{"compound": "La2O2Te", "space_group": "I4/mmm", "system": "on the r2SCAN structure", "method": "HSE06", "calculated band gap [eV]": 2.77}
{"compound": "orthorhombic LuFeO3", "space_group": "Pnma", "experiment": "optical gap = 2.06 eV (orthorhombic perovskite, powder, UV-visible absorbance)", "method": "PBE", "calculated band gap [eV]": 0.59}